## PSCl2F in Pnma
r²SCAN+rVV10 results
theoretical density: 2.06 g/cm3
cohesive energy per atom: 3.23 eV atom⁻¹

## BeZn₃Te₄ in P4̄3m, cubic
r2SCAN results
theoretical density: 5.50 g/cm3
decomposition energy (negative if stable): 12 meV per atom
cohesive energy per atom: 2.69 eV atom⁻¹